Sc3MnS6 (space group R3), Zr_Sc center (site 1 of 3), 1 in 9; SevenNet-0 (machine-learned potential); substitutional energy 0.26 eV
Sr3TiO5 (space group I4/mcm), Rb_Sr center (10-fold site), 1 in 12; SevenNet-l3i5 (machine-learned potential); substitutional energy 2.84 eV
bcc gold, Y_Au center, 1 in 32; SOGGA (remark: doubtful); substitutional energy -2.48 eV
CaMg2Pd9 (space group P4/mmm), Au_Pd center (site 3 of 4), 1 in 18; MACE-MPA-0 (machine-learned potential); substitutional energy -0.38 eV